Simulation summary

Within optB86b-vdW on r²SCAN geometries, Bi solute in molybdenum monocarbide [P-6m2] (chemical potentials bounded by the elemental phases or spontaneous vacancy formation, competing compounds not considered) (remark: the same calculation in r2SCAN missed its lab check) is found to have an activation energy for C-vacancy-mediated diffusion at equilibrium under Mo-rich conditions, referenced to the most stable site of 6.62 eV and an activation energy for C-vacancy-mediated diffusion at equilibrium under C-rich conditions, referenced to the most stable site of 7.97 eV.